Calculated properties

cubic MgZnC (No. 216) | r²SCAN | bulk modulus: 121 GPa
Na2YS2 (P-3m1) | r²SCAN | bulk modulus: 26 GPa